Simulation summary

TaW2 (I4/mmm, no. 139) by GGA-PBE => density ρ 18.14 g/cm^3, mean nearest-neighbour (NN) spacing 2.770 Å, cell length a 3.216 Å, lattice constant c 9.714 Å, ⟨d⟩ from the Ta site to its 14 NNs 2.983 Å
Cd3HgSe4 (Pm) by GGA-PBE => density ρ 5.887 g/cm^3, mean nearest-neighbour (NN) spacing 2.688 Å, cell length a 7.186 Å, unit-cell edge length b 4.405 Å, lattice constant c 7.607 Å, conventional unit-cell parameter β 90.00 deg
WS3 (P4/mbm, no. 127) by PBE+D3(BJ) => density ρ 3.406 g/cm^3, mean nearest-neighbour (NN) spacing 2.173 Å, cell length a 12.08 Å, lattice constant c 3.743 Å, minimum distance from W to any other atom 2.128 Å
Sr2RuPbO6 (P4/mmm, no. 123) by GGA-PBEsol => density ρ 6.975 g/cm^3, mean nearest-neighbour (NN) spacing 2.159 Å, cell length a 4.084 Å, lattice constant c 8.271 Å, ⟨d⟩ from the Sr site to its 12 NNs 2.901 Å
cubic perovskite LaTiO3, +2.4% isotropic strain within the (001) plane by r²SCAN => density ρ 6.206 g/cm^3, mean nearest-neighbour (NN) spacing 2.138 Å, d_min(La–first shell) 2.793 Å, d_max from La to its first coordination shell 2.850 Å, perpendicular strain ε_⊥ along the (001) normal -1.743 %
FeTaTe4 (P-6m2) by rev-vdW-DF2 => density ρ 8.230 g/cm^3, mean nearest-neighbour (NN) spacing 2.706 Å, cell length a 3.631 Å, lattice constant c 13.21 Å, ⟨d⟩ from the Te site to its 3 NNs 2.706 Å [lab value: FeTaTe4 (α, C2/m): density 8.358 g/cm³ (single crystal, 295 K, single-crystal X-ray diffraction)]
Hg2O (Pn-3m, no. 224) by GGA-PBE => density ρ 9.367 g/cm^3, mean nearest-neighbour (NN) spacing 2.290 Å, cell length a 5.288 Å, ⟨d⟩ from the Hg site to its 2 NNs 2.290 Å
Zn2HgSn (Cm, no. 8) by GGA-PBEsol => density ρ 9.307 g/cm^3, mean nearest-neighbour (NN) spacing 2.696 Å, cell length a 5.868 Å, unit-cell edge length b 3.249 Å, lattice constant c 8.684 Å, conventional unit-cell parameter β 104.0 deg
ZrPb (Pnma, no. 62) by GGA-PBEsol => density ρ 10.45 g/cm^3, mean nearest-neighbour (NN) spacing 2.928 Å, cell length a 7.485 Å, unit-cell edge length b 4.447 Å, lattice constant c 5.698 Å, ⟨d⟩ from the Pb site to its 9 NNs 3.067 Å
n = 2 Ruddlesden–Popper Sr3Ti2O7 by GGA-PBEsol => density ρ 5.098 g/cm^3, mean nearest-neighbour (NN) spacing 2.103 Å, cell length a 3.890 Å, lattice constant c 20.25 Å, ⟨d⟩ from the Ti site to its 6 NNs 1.952 Å [lab value: a = 3.899, c = 20.308 Å (Ruddlesden-Popper n=2)]
NaLiTa2S6 (R3, no. 146) by GGA-PBE => density ρ 4.702 g/cm^3, mean nearest-neighbour (NN) spacing 2.397 Å, cell length a 6.511 Å, lattice constant c 16.86 Å, average distance from the S site to its first coordination shell 2.556 Å
MgZn2S3 (Cm, no. 8), ordered Cm structure by DFT-LDA => density ρ 3.528 g/cm^3, mean nearest-neighbour (NN) spacing 2.315 Å, cell length a 6.611 Å, unit-cell edge length b 11.46 Å, lattice constant c 6.622 Å, conventional unit-cell parameter β 109.4 deg
CoCuAl4 (P4/mmm) by GGA-PBE => density ρ 4.075 g/cm^3, mean nearest-neighbour (NN) spacing 2.467 Å, cell length a 4.171 Å, lattice constant c 5.398 Å, ⟨d⟩ from the Co site to its 10 NNs 2.506 Å
La2TiNbO7 (Ama2, no. 40) by DFT-LDA => density ρ 6.237 g/cm^3, mean nearest-neighbour (NN) spacing 2.028 Å, cell length a 7.420 Å, unit-cell edge length b 7.276 Å, lattice constant c 10.46 Å, ⟨d⟩ from the Ti site to its 7 NNs 2.217 Å
AuAlGa (F-43m, no. 216) by GGA-PBEsol => density ρ 8.936 g/cm^3, mean nearest-neighbour (NN) spacing 2.607 Å, cell length a 6.021 Å, ⟨d⟩ from the Al site to its 4 NNs 2.607 Å
BeMg3Hg3Te7 (R3m) by DFT-LDA => density ρ 5.949 g/cm^3, mean nearest-neighbour (NN) spacing 2.699 Å, cell length a 4.454 Å, lattice constant c 76.85 Å, average distance from the Te site to its first coordination shell 2.734 Å
AuSb4 (Ccce, no. 68) by GGA-PBE => density ρ 8.254 g/cm^3, mean nearest-neighbour (NN) spacing 2.842 Å, cell length a 6.429 Å, unit-cell edge length b 12.95 Å, lattice constant c 6.614 Å, ⟨d⟩ from the Sb site to its 4 NNs 3.035 Å
LuTaO4 (I41md, no. 109) by GGA-PBE => density ρ 8.841 g/cm^3, mean nearest-neighbour (NN) spacing 2.013 Å, cell length a 6.939 Å, lattice constant c 6.551 Å, ⟨d⟩ from the Lu site to its 6 NNs 2.219 Å [lab value: LuTaO4 (phase not stated): density 9.75 g/cm³]
Ba3SnTi2O9 (P4/mmm, no. 123) by GGA-PBE => density ρ 6.283 g/cm^3, mean nearest-neighbour (NN) spacing 2.184 Å, cell length a 4.084 Å, lattice constant c 12.21 Å, ⟨d⟩ from the Ba site to its 12 NNs 2.885 Å
SiSn (Pm-3m, no. 221) by GGA-PBE => density ρ 5.657 g/cm^3, mean nearest-neighbour (NN) spacing 3.036 Å, cell length a 3.506 Å, minimum distance from Sn to any other atom 3.036 Å
Al3V2As3 (R32, no. 155), antiferromagnetic order between adjacent (10-11) planes by GGA-PBEsol => density ρ 5.556 g/cm^3, mean nearest-neighbour (NN) spacing 2.534 Å
In2GaB3N6 (Cm, no. 8) by GGA-PBEsol => density ρ 6.053 g/cm^3, mean nearest-neighbour (NN) spacing 1.722 Å, cell length a 11.10 Å, unit-cell edge length b 2.923 Å, lattice constant c 7.274 Å, conventional unit-cell parameter β 104.9 deg
Ti2TaMoAl12 (P4/mmm, no. 123) by GGA-PBEsol => density ρ 4.712 g/cm^3, mean nearest-neighbour (NN) spacing 2.689 Å, cell length a 3.803 Å, lattice constant c 16.98 Å, ⟨d⟩ from the Ta site to its 12 NNs 2.809 Å
MnOsSn (P63/mmc, no. 194) by GGA-PBEsol => density ρ 12.77 g/cm^3, mean nearest-neighbour (NN) spacing 2.631 Å, cell length a 4.498 Å, ⟨d⟩ from the Os site to its 11 NNs 2.796 Å